Relaxed structures from a DFT study of Mo(CO)5 adsorbed on Si-terminated Mo5Si3(110)

They can include metastable forms and reference structures, such as a clean host or a free molecule. Learned potentials proposed many of the starting structures, and made any amorphous part.

A slab (C5Mo51O5Si40), relaxed in rev-vdW-DF2 with the first 35 atoms held:
101
Lattice="14.0363 0 0 -6.6495 11.9353 0 0 0 25" pbc="T T F"
Si 1.071 0.597 6
Si 3.213 1.79 6
Si 5.356 2.984 6
Si 7.498 4.177 6
Si 9.64 5.371 6
Si -2.254 6.564 6
Si -0.111 7.758 6
Si 2.031 8.951 6
Si 4.173 10.145 6
Si 6.316 11.339 6
Mo 5.286 0.589 7.01
Mo 10.893 0.604 7.01
Mo 1.141 2.991 7.01
Mo 9.571 2.977 7.01
Mo -0.181 5.364 7.01
Mo 5.425 5.378 7.01
Mo -4.326 7.765 7.01
Mo 4.104 7.751 7.01
Mo -5.648 10.138 7.01
Mo -0.042 10.152 7.01
Si 8.089 0.597 7.129
Si -1.662 2.984 7.129
Si 2.622 5.371 7.129
Si 6.907 7.758 7.129
Si -2.845 10.145 7.129
Mo 2.634 0.311 8.058
Mo -0.491 0.882 8.058
Mo 6.918 2.699 8.058
Mo 3.793 3.269 8.058
Mo -2.833 5.086 8.058
Mo 8.078 5.656 8.058
Mo 1.451 7.473 8.058
Mo -1.674 8.043 8.058
Mo 5.736 9.86 8.058
Mo 2.611 10.43 8.058
Mo 7.031 0.012 9.409
Mo 9.147 1.187 9.441
Si 4.842 1.398 9.377
Si 1.581 2.186 9.379
Mo 11.315 2.397 9.444
Mo -0.606 3.574 9.408
Si 9.12 3.782 9.405
Si 5.887 4.578 9.387
Mo 1.567 4.791 9.424
Mo 3.677 5.954 9.426
Si -0.637 6.167 9.379
Si 10.149 6.952 9.388
Mo 5.852 7.18 9.427
Mo 7.956 8.346 9.428
Si 3.654 8.558 9.381
Si 0.413 9.355 9.379
Mo -3.898 9.559 9.427
Mo -1.795 10.734 9.423
Si -6.098 10.944 9.38
Si 4.687 11.741 9.393
Mo 2.645 0.286 10.73
Mo 13.524 0.895 10.737
Mo 3.765 3.295 10.718
Mo 1.467 7.449 10.729
Mo -1.681 8.081 10.718
Mo 5.737 9.857 10.728
Mo 2.612 10.456 10.739
Mo 6.923 2.676 10.752
Mo -2.818 5.066 10.753
Mo 8.064 5.681 10.76
Mo 5.273 0.595 11.73
Mo 1.14 2.995 11.73
Mo -0.174 5.377 11.731
Mo 5.399 5.394 11.737
Mo 4.111 7.743 11.734
Mo -4.329 7.791 11.742
Mo -5.639 10.127 11.733
Mo -0.048 10.156 11.73
Si 8.012 0.558 11.776
Si -1.583 3.031 11.777
Mo 9.564 2.988 11.835
Si 2.613 5.371 11.842
Si 6.904 7.762 11.838
Si -2.84 10.152 11.841
Mo 10.898 0.601 11.888
Si 5.299 3.017 12.742
Si -2.249 6.625 12.734
Si 1.07 0.598 12.753
Si 3.2 1.79 12.759
Si 7.459 4.186 12.77
Si 9.654 5.403 12.773
Si -0.104 7.77 12.76
Si 2.03 8.953 12.751
Si 4.172 10.115 12.775
Si 6.345 11.323 12.771
C 10.322 1.74 13.467
O 10.288 1.89 14.689
Mo 9.068 3.823 14.878
C 7.531 2.477 15.125
C 10.912 4.649 15.241
C 8.038 5.464 15.29
O 6.798 1.644 15.431
O -2.087 4.981 15.616
O 7.448 6.416 15.589
C 9.084 3.667 16.888
O 9.043 3.654 18.038

A slab (C5Mo51O5Si40), relaxed in rev-vdW-DF2 with the first 35 atoms held:
101
Lattice="14.0363 0 0 -6.6495 11.9353 0 0 0 25" pbc="T T F"
Si 1.071 0.597 6
Si 3.213 1.79 6
Si 5.356 2.984 6
Si 7.498 4.177 6
Si 9.64 5.371 6
Si -2.254 6.564 6
Si -0.111 7.758 6
Si 2.031 8.951 6
Si 4.173 10.145 6
Si 6.316 11.339 6
Mo 5.286 0.589 7.01
Mo 10.893 0.604 7.01
Mo 1.141 2.991 7.01
Mo 9.571 2.977 7.01
Mo -0.181 5.364 7.01
Mo 5.425 5.378 7.01
Mo -4.326 7.765 7.01
Mo 4.104 7.751 7.01
Mo -5.648 10.138 7.01
Mo -0.042 10.152 7.01
Si 8.089 0.597 7.129
Si -1.662 2.984 7.129
Si 2.622 5.371 7.129
Si 6.907 7.758 7.129
Si -2.845 10.145 7.129
Mo 2.634 0.311 8.058
Mo -0.491 0.882 8.058
Mo 6.918 2.699 8.058
Mo 3.793 3.269 8.058
Mo -2.833 5.086 8.058
Mo 8.078 5.656 8.058
Mo 1.451 7.473 8.058
Mo -1.674 8.043 8.058
Mo 5.736 9.86 8.058
Mo 2.611 10.43 8.058
Mo 7.035 0.008 9.412
Mo 9.144 1.189 9.444
Si 4.855 1.402 9.38
Si 1.583 2.182 9.374
Mo 11.314 2.4 9.443
Mo -0.605 3.568 9.412
Si 9.125 3.777 9.391
Si 5.873 4.567 9.378
Mo 1.568 4.784 9.422
Mo 3.673 5.957 9.423
Si -0.646 6.158 9.38
Si -3.871 6.958 9.378
Mo 5.854 7.171 9.425
Mo 7.963 8.342 9.424
Si 3.661 8.564 9.383
Si 0.415 9.351 9.375
Mo -3.898 9.564 9.423
Mo -1.788 10.729 9.422
Si 7.929 10.942 9.383
Si 4.689 11.739 9.393
Mo 2.663 0.291 10.713
Mo 3.78 3.298 10.728
Mo 8.062 5.687 10.708
Mo 1.453 7.438 10.714
Mo -1.691 8.07 10.729
Mo 5.753 9.831 10.74
Mo 13.531 0.896 10.754
Mo 6.967 2.701 10.758
Mo 11.174 5.044 10.759
Mo 2.609 10.451 10.755
Mo 5.287 0.597 11.729
Mo 1.152 2.984 11.725
Mo -0.185 5.37 11.729
Mo 5.395 5.402 11.72
Mo 4.096 7.719 11.732
Mo -4.332 7.802 11.72
Mo -5.612 10.128 11.731
Mo -0.043 10.138 11.726
Si 8.021 0.544 11.783
Mo 10.881 0.619 11.834
Si -1.583 3.014 11.783
Si 2.601 5.362 11.841
Si 6.902 7.768 11.841
Si -2.825 10.159 11.842
Mo 9.54 3.034 11.886
Si 1.126 0.567 12.734
Si -2.257 6.565 12.748
Si 2.028 8.893 12.731
Si 3.226 1.795 12.76
Si 5.357 2.988 12.75
Si 7.442 4.279 12.783
Si 9.584 5.471 12.786
Si -0.121 7.751 12.763
Si 4.192 10.09 12.782
Si 6.357 11.296 12.779
C 10.342 1.566 13.663
O 9.77 2.594 14.028
Mo 4.656 11.821 14.748
C 12.936 1.09 15.086
C 2.824 10.973 15.125
O -0.282 1.805 15.472
O 1.817 10.592 15.539
C 5.534 10.359 15.84
C 10.718 0.902 16.392
O 6.04 9.529 16.46
O 10.371 1.501 17.309

A slab (C5Mo51O5Si40), relaxed in rev-vdW-DF2 with the first 35 atoms held:
101
Lattice="14.0363 0 0 -6.6495 11.9353 0 0 0 25" pbc="T T F"
Si 1.071 0.597 6
Si 3.213 1.79 6
Si 5.356 2.984 6
Si 7.498 4.177 6
Si 9.64 5.371 6
Si -2.254 6.564 6
Si -0.111 7.758 6
Si 2.031 8.951 6
Si 4.173 10.145 6
Si 6.316 11.339 6
Mo 5.286 0.589 7.01
Mo 10.893 0.604 7.01
Mo 1.141 2.991 7.01
Mo 9.571 2.977 7.01
Mo -0.181 5.364 7.01
Mo 5.425 5.378 7.01
Mo -4.326 7.765 7.01
Mo 4.104 7.751 7.01
Mo -5.648 10.138 7.01
Mo -0.042 10.152 7.01
Si 8.089 0.597 7.129
Si -1.662 2.984 7.129
Si 2.622 5.371 7.129
Si 6.907 7.758 7.129
Si -2.845 10.145 7.129
Mo 2.634 0.311 8.058
Mo -0.491 0.882 8.058
Mo 6.918 2.699 8.058
Mo 3.793 3.269 8.058
Mo -2.833 5.086 8.058
Mo 8.078 5.656 8.058
Mo 1.451 7.473 8.058
Mo -1.674 8.043 8.058
Mo 5.736 9.86 8.058
Mo 2.611 10.43 8.058
Mo 7.032 0.013 9.412
Mo 9.149 1.181 9.443
Si 4.844 1.398 9.374
Si 1.572 2.178 9.38
Mo 11.319 2.391 9.444
Mo -0.608 3.572 9.412
Si 9.125 3.777 9.393
Si 5.885 4.575 9.383
Mo 1.566 4.787 9.422
Mo 3.675 5.952 9.423
Si -0.638 6.165 9.375
Si 10.153 6.951 9.383
Mo 5.851 7.174 9.424
Mo 7.961 8.345 9.425
Si 3.648 8.558 9.378
Si 0.423 9.358 9.38
Mo -3.896 9.559 9.423
Mo -1.79 10.732 9.422
Si -6.096 10.949 9.378
Si 4.688 11.739 9.392
Mo 2.647 0.283 10.728
Mo 3.764 3.289 10.713
Mo 8.062 5.686 10.74
Mo 1.469 7.446 10.729
Mo -1.676 8.079 10.714
Mo 5.752 9.829 10.708
Mo 13.496 0.879 10.758
Mo 6.933 2.686 10.754
Mo 11.206 5.065 10.755
Mo 2.639 10.472 10.759
Mo 5.275 0.598 11.725
Mo 1.14 2.983 11.728
Mo -0.179 5.377 11.726
Mo 5.392 5.387 11.732
Mo 4.11 7.713 11.719
Mo -4.318 7.799 11.731
Mo -5.618 10.115 11.72
Mo -0.038 10.146 11.729
Si 8.009 0.567 11.784
Si -1.595 3.035 11.783
Mo 9.579 2.96 11.834
Si 2.603 5.357 11.842
Si 6.912 7.748 11.841
Si -2.823 10.155 11.841
Mo 10.922 0.546 11.887
Si 5.302 3.013 12.733
Si -2.251 6.625 12.732
Si 2.034 8.95 12.748
Si 1.07 0.593 12.75
Si 3.201 1.786 12.76
Si 7.46 4.22 12.78
Si 9.625 5.428 12.78
Si -0.101 7.765 12.762
Si 4.231 10.043 12.785
Si 6.371 11.238 12.783
C 10.105 2.005 13.664
O 10.678 0.977 14.029
Mo 9.173 3.703 14.748
C 7.499 2.573 15.118
C 11.053 4.461 15.086
O 6.653 1.903 15.526
O -1.944 4.782 15.469
C 8.381 5.218 15.833
C 9.729 2.681 16.399
O 7.935 6.085 16.448
O 10.054 2.079 17.322

A slab (C5Mo51O5Si40), relaxed in rev-vdW-DF2 with the first 35 atoms held:
101
Lattice="14.0363 0 0 -6.6495 11.9353 0 0 0 25" pbc="T T F"
Si 1.071 0.597 6
Si 3.213 1.79 6
Si 5.356 2.984 6
Si 7.498 4.177 6
Si 9.64 5.371 6
Si -2.254 6.564 6
Si -0.111 7.758 6
Si 2.031 8.951 6
Si 4.173 10.145 6
Si 6.316 11.339 6
Mo 5.286 0.589 7.01
Mo 10.893 0.604 7.01
Mo 1.141 2.991 7.01
Mo 9.571 2.977 7.01
Mo -0.181 5.364 7.01
Mo 5.425 5.378 7.01
Mo -4.326 7.765 7.01
Mo 4.104 7.751 7.01
Mo -5.648 10.138 7.01
Mo -0.042 10.152 7.01
Si 8.089 0.597 7.129
Si -1.662 2.984 7.129
Si 2.622 5.371 7.129
Si 6.907 7.758 7.129
Si -2.845 10.145 7.129
Mo 2.634 0.311 8.058
Mo -0.491 0.882 8.058
Mo 6.918 2.699 8.058
Mo 3.793 3.269 8.058
Mo -2.833 5.086 8.058
Mo 8.078 5.656 8.058
Mo 1.451 7.473 8.058
Mo -1.674 8.043 8.058
Mo 5.736 9.86 8.058
Mo 2.611 10.43 8.058
Mo 7.035 0.01 9.422
Mo 9.14 1.183 9.423
Si 4.821 1.384 9.38
Si 1.596 2.184 9.378
Mo 11.32 2.397 9.425
Mo -0.606 3.568 9.424
Si 9.128 3.79 9.383
Si 5.882 4.577 9.375
Mo 1.569 4.79 9.423
Mo 3.679 5.955 9.422
Si -0.64 6.168 9.383
Si -3.88 6.965 9.393
Mo 5.852 7.169 9.412
Mo 7.962 8.351 9.444
Si 3.672 8.563 9.38
Si 0.4 9.344 9.374
Mo -3.904 9.561 9.443
Mo -1.788 10.729 9.412
Si -6.094 10.938 9.391
Si 4.691 11.728 9.378
Mo -0.508 0.913 10.708
Mo 6.92 2.663 10.714
Mo 3.776 3.296 10.729
Mo -2.817 5.056 10.74
Mo 1.481 7.453 10.713
Mo 2.597 10.459 10.728
Mo 2.605 0.27 10.759
Mo 8.076 5.677 10.755
Mo -1.688 8.056 10.754
Mo 5.784 9.862 10.758
Mo 5.282 0.596 11.729
Mo 10.862 0.627 11.72
Mo 9.563 2.944 11.732
Mo 1.135 3.028 11.72
Mo -0.147 5.355 11.732
Mo 5.424 5.364 11.726
Mo 4.104 7.758 11.728
Mo -0.03 10.144 11.725
Si 8.068 0.587 11.841
Si -1.667 2.994 11.841
Si 2.642 5.385 11.842
Si 6.839 7.706 11.783
Mo 9.7 7.78 11.834
Si -2.765 10.175 11.784
Mo -5.678 10.196 11.886
Si 3.21 1.791 12.748
Si 7.495 4.118 12.732
Si -0.057 7.729 12.734
Si 1.014 0.698 12.786
Si 5.345 2.976 12.763
Si 9.657 5.315 12.781
Si -2.215 6.522 12.78
Si 2.043 8.956 12.76
Si 4.174 10.149 12.75
Si 6.26 11.44 12.783
C 9.167 8.732 13.662
O 8.595 9.76 14.027
Mo -3.922 7.043 14.749
C 8.262 6.231 15.111
C -2.267 8.206 15.105
O 7.243 5.872 15.515
O -1.431 8.893 15.505
C -3.087 5.559 15.845
C 9.536 8.072 16.387
O -2.611 4.714 16.468
O 9.195 8.681 17.3
